DFT results

Calculations on Al4SbPAs2 (#6) with WC yield a mh* (harmonic average over directions) of 0.254 m₀.